Simulation summary

single F-for-O substitution in a low-density model of amorphous InGaZnO4 at 4.75 g/cm³, parent site O, CN = 3: Ga (1.80 Å), Zn (1.91 Å), Zn (2.10 Å)
functional: HSE06 hybrid DFT
remark: a learned potential made the glass; not checked against measurements; one site in one model
Fermi level, counted upwards from the conduction band minimum, at which the ion takes two electrons and parts into a neutral O vacancy and a distant ion (charge +1): 0.11 eV